First-principles data

tetragonal AlLiO4Zn2 in I-42m, No. 121 | HSE06+BSE | n at 589 nm including e–h interaction 1.877
HfSi2GeO8 in Cmmm | r2SCAN | m_e* 0.49 m_e
monoclinic As3Ga3InN in Pm, No. 6 | r2SCAN | lattice parameter a 6.339 angstrom | unit-cell parameter b 3.893 angstrom | cell length c 6.707 angstrom | mass density 5.647 g cm⁻³ | average nearest-neighbor distance ⟨d_NN⟩ 2.229 angstrom | β (conventional cell) 90.27 deg
monoclinic Al3CdInO8Zn in Cm, No. 8 | HSE06 | mean atomic volume 10.9 Å3/atom
trigonal Al2Au2LaZn in P-3m1, No. 164, using the LaAu2ZnGa2 cell parameters | PBEsol | electronic DOS in a window of about ±0.2 eV centered on the Fermi energy 0.536 states/eV per atom | free-carrier plasma energy averaged over all directions 4.955 eV | in-plane Drude plasma frequency 5.461 eV | bare c-axis plasma frequency ω_p,c 3.744 eV | ⟨ρλ⟩ (orientational average) 12.39 10⁻¹⁶ Ω m² | ab-plane ρ × λ 10.75 10⁻¹⁶ Ω m²
Ni6TaSb in Cmmm, on the lattice of Ni6BiSb | PBEsol | lowest zone-center optical phonon frequency (negative if imaginary) 83.48 cm⁻¹
Cs2ZnCl2Br2 in I4/mmm | r2SCAN | calculated band gap E_g 3.46 eV
tetragonal Lu4N3 in I4/mmm, No. 139, using the Y4N3 cell parameters | r2SCAN | electronic DOS in a window of about ±0.2 eV centered on the Fermi energy 0.338 states/eV per atom
rhombohedral BiO3Sr in R3, No. 146 | r²SCAN+D3(BJ)-ATM | formation enthalpy -2.00 eV/atom
W3VCN in Imm2 | LDA | calculated band gap E_g 0.00 eV
orthorhombic AgPd5Ta4 in Cmmm, No. 65 | PBEsol | formation enthalpy -0.21 eV/atom
Sr4AsBiO in I4mm | PBEsol | formation enthalpy -1.60 eV/atom
tetragonal BPSi2 in I-42d, No. 122, under 4 GPa pressure | r2SCAN (remark: without LO-TO splitting) | highest-frequency Γ mode without LO–TO splitting 793 cm⁻¹
monoclinic zinc molybdate in P2_1/c, No. 14, (001) biaxial strain, ε = -1% | HISS | calculated band gap E_g 6.52 eV; vs observed: unstrained ZnMoO4 (wolframite, P2/c): band gap = 3.22 eV
hexagonal Ga2GeRb2Si in P-6m2, No. 187, (0001) biaxial strain, ε = +1% | HSE06 | lowest zone-center optical phonon frequency (negative if imaginary) 42.10 cm⁻¹
tetragonal CaCl2Cs2I2 in I4/mmm, No. 139 | HSE06 | calculated band gap E_g 5.41 eV